Calculated properties

The 121Sb Mössbauer spectrum of RbPuAu2Sb2 (P-3m1) was studied in r2SCAN+rVV10, where its isomer shift (IS) at the Sb site relative to InSb equals 1.02 mm/s, its eQV_zz(Sb) equals 10.78 mm/s, its electric field gradient (EFG) Vzz at antimony nuclei equals -24.6 ×10²¹ V/m² and its Sb quadrupolar asymmetry parameter ηQ equals 0.05.